bixbyite In2O3 [Ia-3], Mo-on-In substitution (Mo_In), charge +2, spin 1/2, on the In site with 6 O at a mean 2.19 Å, about C2 symmetry, nucleus: In with 6 O at 2.17 to 2.22 Å, 5.12 Å from the atom with the most spin by r²SCAN on HSE06 geometries (remark: the isotropic part lacks core polarization) → A_iso(¹¹⁵In) 14.1 MHz, axial component of the ¹¹⁵In hyperfine tensor, (A∥ − a_iso)/2 0.26 MHz